When Ga4Sn2TeS (space group I-4) is calculated with HSE06 hybrid DFT, the formation energy from the elements is -0.22 eV per atom.